Calculated properties

* Ag(111)/cubic ZrO<sub>2</sub>(110), coincidence cell 2: r2SCAN+rVV10 shortest distance across the interface 2.42 Å, interface dipole potential step ΔV 1.04 eV
* P63mc ZnO(0001)A on R-3m NaErS2(0001): r2SCAN+rVV10 with HSE06 band edges (remark: 4f levels left out) band offset VBM(ZnO) − VBM(NaErS<sub>2</sub>) -0.0924 eV, band offset CBM(ZnO) − CBM(NaErS<sub>2</sub>) -0.709 eV
* NdPt<sub>2</sub>(111)/Ba<sub>3</sub>Nb<sub>2</sub>O<sub>8</sub>(0001): r2SCAN+rVV10 shortest distance across the interface 2.32 Å, interface dipole potential step ΔV 2.47 eV
* film of Ca<sub>4</sub>As<sub>2</sub>O(001) on CaF<sub>2</sub>(111): r2SCAN+rVV10 with HSE06 band edges band offset VBM(Ca<sub>4</sub>As<sub>2</sub>O) − VBM(CaF<sub>2</sub>) 6.14 eV, band offset CBM(Ca<sub>4</sub>As<sub>2</sub>O) − CBM(CaF<sub>2</sub>) -1.50 eV
* Fm-3m Al(100) on Fm-3m BaO(100): r2SCAN+rVV10 with HSE06 band edges (remark: this method failed a lab check: a barrier's change between two metals on one substrate) n-type Schottky barrier height -0.000411 eV, p-type Schottky barrier height 3.23 eV
* Au(111) contact to Bi<sub>2</sub>Ti<sub>4</sub>O<sub>11</sub>(201): r2SCAN+rVV10 with HSE06 band edges (remark: this method failed a lab check: a barrier's change between two metals on one substrate) n-type Schottky barrier height 0.546 eV, p-type Schottky barrier height 3.01 eV
* film of KNO<sub>3</sub>(11-20) on Ba<sub>2</sub>ZnSb<sub>2</sub>(010): r2SCAN+rVV10 with HSE06 band edges band offset VBM(KNO<sub>3</sub>) − VBM(Ba<sub>2</sub>ZnSb<sub>2</sub>) -4.64 eV, band offset CBM(KNO<sub>3</sub>) − CBM(Ba<sub>2</sub>ZnSb<sub>2</sub>) -0.202 eV
* HfSiS(001) contact to Cs<sub>2</sub>TeCl<sub>6</sub>(100), coincidence cell 2: r2SCAN+rVV10 with HSE06 band edges (remark: this method failed a lab check: a barrier's change between two metals on one substrate) n-type Schottky barrier height 1.96 eV, p-type Schottky barrier height 1.23 eV
* IrO<sub>2</sub> on a Ge(111) substrate: r2SCAN with HSE06 band edges (remark: this method failed a lab check: a barrier's change between two nitrides or other such compounds on Si or Ge) n-type Schottky barrier height 0.436 eV, p-type Schottky barrier height 0.217 eV
* FeAlSi (I4mm): DFT (r2SCAN) heat of formation -0.23 eV per atom
* Cs<sub>2</sub>PtC<sub>2</sub>(11-20)/rhombohedral Al<sub>2</sub>O<sub>3</sub>(01-12): r2SCAN+rVV10 interface separation energy 0.772 J m⁻², shortest distance across the interface 2.59 Å, interface dipole potential step ΔV -2.05 eV
* BP(110)/tetragonal BaTiO<sub>3</sub>(110): r2SCAN+rVV10 interface separation energy 1.54 J m⁻², shortest distance across the interface 1.44 Å, interface dipole potential step ΔV 2.02 eV
* Fm-3m Ag(100) on P4/mmm TiAl(110), fit 2: r2SCAN+rVV10 interface separation energy 2.87 J m⁻², shortest distance across the interface 2.81 Å, Φ(Ag) − Φ(TiAl) 0.142 eV
* film of PtP<sub>2</sub>(100) on Mg<sub>2</sub>NF(001): r2SCAN+rVV10 with HSE06 band edges band offset VBM(PtP<sub>2</sub>) − VBM(Mg<sub>2</sub>NF) 1.66 eV, band offset CBM(PtP<sub>2</sub>) − CBM(Mg<sub>2</sub>NF) -0.254 eV
* NbSe<sub>2</sub>(0001)/CaNb<sub>2</sub>O<sub>6</sub>(100): r2SCAN+rVV10 shortest distance across the interface 3.00 Å, interface dipole potential step ΔV 1.90 eV
* TiIr<sub>3</sub>(100) contact to Cu<sub>2</sub>ZnGeSe<sub>4</sub>(001): r2SCAN+rVV10 with HSE06 band edges (remark: this method failed a lab check: a barrier's change between two metals on one substrate) n-type Schottky barrier height 0.313 eV, p-type Schottky barrier height 0.482 eV